the titanium nitride Ti4N3 (I4/mmm, #139) was studied in HSE (remark: doubtful: it includes the strain energy of another functional's geometry), where its formation energy equals -1.65 eV/atom.
YMn3AlGa3O12 (R-3, #148) was studied in r²SCAN+rVV10 (remark: not the ground state), where its formation energy equals -2.52 eV/atom.
Ni12AlAgCu2 (P-1) was studied in N12 (remark: doubtful: it includes the strain energy of another functional's geometry), where its formation energy equals -0.04 eV/atom.
Within GGA-PBEsol, SrHN (Cmcm) is found to have a formation energy of -0.77 eV/atom.
TaW5Mo4 (P4/mmm) was studied in r²SCAN, where its formation energy equals -0.04 eV/atom.
Within GGA-PBEsol, the scandium rhodium silicide ScRh2Si2 (I4/mmm, #139) is found to have a formation energy of -1.06 eV/atom.
Within GGA-PBEsol, Rb2CdFCl3 (Immm) is found to have a formation energy of -1.88 eV/atom.
layered perovskite Sr2Nb2O7 (Cmc21, #36) was studied in GGA-PBEsol, where its formation energy equals -3.06 eV/atom.
Sc2Co3Cu3Au (Cm) was studied in BEEF-vdW (remark: doubtful: it includes the strain energy of another functional's geometry), where its formation energy equals -0.27 eV/atom.
the scandium bismuth sulfide ScBi3S6 (R-3, #148) was studied in DFT-LDA, where its formation energy equals -0.78 eV/atom.
Ba3Al2Sn2 intermetallic (Immm, #71) was studied in OFR2 (remark: doubtful: it includes the strain energy of another functional's geometry), where its formation energy equals -0.62 eV/atom.
the rubidium lithium tin bromide RbLiSnBr6 (P312, #149) was studied in WC (remark: doubtful: it includes the strain energy of another functional's geometry), where its formation energy equals -1.25 eV/atom.
Within r²SCAN+D3(BJ), the yttrium hafnium zirconium nitride YHf2Zr3N6 (C2/m, #12) is found to have a formation energy of -2.00 eV/atom.
Within optB88-vdW, the titanium tungsten germanide Ti4WGe3 (I4/mcm, #140) (remark: doubtful: it includes the strain energy of another functional's geometry) is found to have a formation energy of -0.50 eV/atom.
Pt2Co5Al7 (P2/m) was studied in GGA-PBEsol, where its formation energy equals -0.71 eV/atom.
Within GGA-PBEsol, FeZn2Al4Ga2 intermetallic (Amm2, #38) is found to have a formation energy of -0.08 eV/atom.